DFT results

compound	space group	case	theory	remark	mean density of states in a window of roughly ±0.2 eV centred on EF [states/eV per atom]
monoclinic SrZnSn2(010) surface	#11	9.0 Å film	PBEsol	doubtful	0.359
Mg2ScCu	I4/mmm	(100) surface, 8.9 Å film	HSE06	-	0.599